With r2SCAN+D3(BJ)-ATM, we obtain for the (110) surface of Sc3In2Te6 [C2/m] (17.8 Å film) (remark: doubtful: it includes the strain energy of another functional's geometry) a specific surface energy of 0.49 J/m².